Calculated properties

## C$_4$H$_9$NO$_2$Te [P$\bar{1}$]
r2SCAN+D3(BJ) results
average volume per atom: 9.7 Å^3/atom

## NbPt [R$\bar{3}$m]
rSCAN results
electronic density of states near the Fermi level (within about 0.2 eV): 0.745 states/eV per atom